## TiCoSi in P-62m, no. 189, As_Si (next to 6 Co and 3 Ti), with 16.7% arsenic
LAK results
density of states within about 0.4 eV of the Fermi energy: 0.653 states/eV per atom